Calculated properties

Task: estimate the MACE-MPA-0+D3(BJ) (machine-learned potential) result for YTaO4 (space group P21/c).
Answer: lowest optical phonon at the zone centre (negative if imaginary) 53.11 cm⁻¹

Q: What does SevenNet-0 (machine-learned potential) give for MnCo2Ni (space group Pmm2)?
A: The lowest optical phonon at the zone centre (negative if imaginary) is 116.5 cm⁻¹.

Q: What does BLYP give for the (11-20) surface of LiFeN (space group P63mc) (7.3 Å film) (remark: doubtful: it includes the strain energy of another functional's geometry)?
A: The surface energy is 1.40 J/m².

Task: estimate the MACE-MPA-0+D3(BJ) (machine-learned potential) result for ordered Ga0.5Al0.5P (space group Pmn21).
Answer: volume 20.2 Å³ per atom

Q: What does rev-vdW-DF2 give for a neutral Ge-on-Rh antisite in B20 RhGe (space group P213) (32-atom cell, Rh-rich) (remark: doubtful: it includes the strain energy of another functional's geometry)?
A: The defect formation energy is 3.90 eV.

Q: What does PBE give for C2Si (space group P3m1)?
A: The volume is 9.0 Å³ per atom.

Task: estimate the rVV10 result for substitutional S on the Se site in WVSe2Te2 (space group P-6m2) (1 in every 8 substituted).
Answer: density of states within about 0.4 eV of the Fermi level 0.328 states/eV per atom, spin polarisation near the Fermi level -25.70 %, net spin moment of the cell 3.791 μB and largest spin moment on one atom 0.857 μB

Q: What does PBE give for the (11-20) facet of 2H-copper(I) gallium oxide (space group P63/mmc) (4.5 Å thin film)?
A: The computed band gap is 0.59 eV.
Experimentally, bulk CuGaO2 (delafossite) has an optical gap of 3.6 eV (direct absorption edge).